Task: estimate the r2SCAN result for Y3Zn7Ga4 (C2/m).
Answer: electrons per atom (filled shells, Y 4d) 2.5, band centre from the Fermi level (filled shells, Y 4d) -2.45 eV, electrons per atom (filled shells, Zn 3d) 9.9, band centre from the Fermi level (filled shells, Zn 3d) -7.70 eV, electrons per atom (filled shells, Ga 4s) 1.4 and band centre from the Fermi level (filled shells, Ga 4s) -6.86 eV

Task: estimate the r2SCAN result for Cu9Al2Ge (P4/mmm).
Answer: electrons per atom (filled shells, Ge 4p) 3.4 and band centre from the Fermi level (filled shells, Ge 4p) -4.28 eV

Task: estimate the r2SCAN result for Cr4 Mo1 Zr1 (F4̄3m).
Answer: electrons per atom (filled shells, Zr 4d) 3.0, band centre from the Fermi level (filled shells, Zr 4d) -2.31 eV, electrons per atom (filled shells, Mo 4d) 5.2, band centre from the Fermi level (filled shells, Mo 4d) -2.31 eV, electrons per atom (filled shells, Cr 3d) 5.1 and band centre from the Fermi level (filled shells, Cr 3d) -2.10 eV

Task: estimate the r2SCAN result for Co3 P2 Y1 (C2/m).
Answer: electrons per atom (filled shells, Y 4d) 2.4, band centre from the Fermi level (filled shells, Y 4d) -3.44 eV, electrons per atom (filled shells, Co 3d) 8.0, band centre from the Fermi level (filled shells, Co 3d) -2.01 eV, electrons per atom (filled shells, P 3p) 3.7 and band centre from the Fermi level (filled shells, P 3p) -5.06 eV

Task: estimate the r2SCAN result for Bi1 Ti2 Zr1 (Cmcm).
Answer: electrons per atom (filled shells, Bi 6p) 3.7 and band centre from the Fermi level (filled shells, Bi 6p) -3.85 eV

Task: estimate the r2SCAN result for V3C2 (R-3c).
Answer: electrons per atom (filled shells, V 3d) 3.9, band centre from the Fermi level (filled shells, V 3d) -2.76 eV, electrons per atom (filled shells, C 2p) 3.3 and band centre from the Fermi level (filled shells, C 2p) -4.53 eV

Q: What does r2SCAN give for Co1 Ga1 Ru1 Ta1 (F4̄3m)?
A: The electrons per atom (filled shells, Ga 4s) is 1.1, the band centre from the Fermi level (filled shells, Ga 4s) is -7.96 eV, the electrons per atom (filled shells, Ga 4p) is 2.5 and the band centre from the Fermi level (filled shells, Ga 4p) is -4.04 eV.

Q: What does r2SCAN give for Bi1 La7 (Fm3̄m)?
A: The electrons per atom (filled shells, Bi 6p) is 3.5 and the band centre from the Fermi level (filled shells, Bi 6p) is -2.49 eV.

Task: estimate the r2SCAN result for cubic ZrAl₃.
Answer: electrons per atom (filled shells, Zr 4d) 3.6, band centre from the Fermi level (filled shells, Zr 4d) -2.81 eV, electrons per atom (filled shells, Al 3p) 2.1 and band centre from the Fermi level (filled shells, Al 3p) -4.08 eV

Task: estimate the r2SCAN result for As2 Bi1 Pd1 (C2/m).
Answer: electrons per atom (filled shells, As 4s) 1.7, band centre from the Fermi level (filled shells, As 4s) -10.99 eV, electrons per atom (filled shells, As 4p) 3.3 and band centre from the Fermi level (filled shells, As 4p) -3.54 eV

Q: What does r2SCAN give for Bi2 Hf2 Ni4 Sb2 Zr1 (I4̄2m)?
A: The electrons per atom (filled shells, Sb 5p) is 3.8 and the band centre from the valence band top (filled shells, Sb 5p) is -2.96 eV.

Task: estimate the r2SCAN result for La1 O11 Ta3 Zr1 (C2).
Answer: electrons per atom (filled shells, La 5d) 1.0, band centre from the valence band top (filled shells, La 5d) -2.93 eV, electrons per atom (filled shells, La 4f) 0.2, band centre from the valence band top (filled shells, La 4f) -1.85 eV, electrons per atom (filled shells, Zr 4d) 1.7 and band centre from the valence band top (filled shells, Zr 4d) -3.25 eV

Q: What does r2SCAN give for N2 Pd1 Y2 (I4/mmm)?
A: The electrons per atom (filled shells, Y 4d) is 1.5, the band centre from the Fermi level (filled shells, Y 4d) is -2.97 eV, the electrons per atom (filled shells, Pd 4d) is 9.1, the band centre from the Fermi level (filled shells, Pd 4d) is -3.02 eV, the electrons per atom (filled shells, N 2p) is 4.2 and the band centre from the Fermi level (filled shells, N 2p) is -3.02 eV.

Q: What does r2SCAN give for Al3 Co1 Pd2 (P4/mmm)?
A: The electrons per atom (filled shells, Co 3d) is 8.0, the band centre from the Fermi level (filled shells, Co 3d) is -2.01 eV, the electrons per atom (filled shells, Pd 4d) is 9.4, the band centre from the Fermi level (filled shells, Pd 4d) is -4.28 eV, the electrons per atom (filled shells, Al 3p) is 2.2 and the band centre from the Fermi level (filled shells, Al 3p) is -4.38 eV.

Q: What does r2SCAN give for Au1 Hf4 Zn1 (P4/mmm)?
A: The electrons per atom (filled shells, Hf 5d) is 3.1, the band centre from the Fermi level (filled shells, Hf 5d) is -1.91 eV, the electrons per atom (filled shells, Au 5d) is 9.5, the band centre from the Fermi level (filled shells, Au 5d) is -5.48 eV, the electrons per atom (filled shells, Zn 3d) is 9.9 and the band centre from the Fermi level (filled shells, Zn 3d) is -7.44 eV.

Q: What does r2SCAN give for LaRu2PdGa4 (R-3m)?
A: The electrons per atom (filled shells, La 5d) is 2.1, the band centre from the Fermi level (filled shells, La 5d) is -1.88 eV, the electrons per atom (filled shells, La 4f) is 0.1, the band centre from the Fermi level (filled shells, La 4f) is -1.40 eV, the electrons per atom (filled shells, Ru 4d) is 7.5 and the band centre from the Fermi level (filled shells, Ru 4d) is -1.91 eV.

Task: estimate the r2SCAN+rVV10 result for As2 Ba4 S1 (I4̄2d).
Answer: electrons per atom (filled shells, Ba 5p) 6.0, band centre from the valence band top (filled shells, Ba 5p) -13.14 eV, electrons per atom (filled shells, As 4s) 1.8, band centre from the valence band top (filled shells, As 4s) -8.71 eV, electrons per atom (filled shells, As 4p) 5.0 and band centre from the valence band top (filled shells, As 4p) -0.78 eV

Q: What does r2SCAN give for Ge1 Li2 O5 Ti1 (P4/nmm)?
A: The electrons per atom (filled shells, O 2p) is 5.0 and the band centre from the valence band top (filled shells, O 2p) is -2.09 eV.

Q: What does r2SCAN+rVV10 give for C₁₈H₁₄Cl₄CuN₄O₁₀ (P1̄)?
A: The electrons per atom (filled shells, Cu 3d) is 9.2, the band centre from the valence band top (filled shells, Cu 3d) is -2.32 eV, the electrons per atom (filled shells, C 2p) is 2.3, the band centre from the valence band top (filled shells, C 2p) is -5.86 eV, the electrons per atom (filled shells, O 2p) is 4.7 and the band centre from the valence band top (filled shells, O 2p) is -4.35 eV.

Q: What does r2SCAN give for Ba2 Ge3 Ni1 (Fmmm)?
A: The electrons per atom (filled shells, Ba 5p) is 6.0, the band centre from the Fermi level (filled shells, Ba 5p) is -13.55 eV, the electrons per atom (filled shells, Ni 3d) is 9.0, the band centre from the Fermi level (filled shells, Ni 3d) is -1.48 eV, the electrons per atom (filled shells, Ge 4s) is 1.5 and the band centre from the Fermi level (filled shells, Ge 4s) is -8.26 eV.

Q: What does r2SCAN give for Mg8Sn3Ge (Pm-3m)?
A: The electrons per atom (filled shells, Ge 4p) is 4.6 and the band centre from the valence band top (filled shells, Ge 4p) is -2.52 eV.

Task: estimate the r2SCAN result for La1 Rh3 Y2 (P3̄m1).
Answer: electrons per atom (filled shells, Rh 4d) 8.4 and band centre from the Fermi level (filled shells, Rh 4d) -2.31 eV

Q: What does r2SCAN+rVV10 give for La3 Sc1 Se8 Sr3 (R3̄m)?
A: The electrons per atom (filled shells, La 5d) is 2.0, the electrons per atom (filled shells, La 4f) is 0.2, the band centre from the Fermi level (filled shells, La 4f) is -3.27 eV, the electrons per atom (filled shells, Sc 3d) is 1.6, the electrons per atom (filled shells, Se 4p) is 4.9 and the band centre from the Fermi level (filled shells, Se 4p) is -3.98 eV.

Q: What does r2SCAN give for As4 Hf1 Ni3 Pd1 Ti1 Zr1 (Pm)?
A: The electrons per atom (filled shells, Ni 3d) is 8.9, the band centre from the Fermi level (filled shells, Ni 3d) is -2.22 eV, the electrons per atom (filled shells, Pd 4d) is 9.1, the band centre from the Fermi level (filled shells, Pd 4d) is -3.96 eV, the electrons per atom (filled shells, As 4s) is 1.6 and the band centre from the Fermi level (filled shells, As 4s) is -12.23 eV.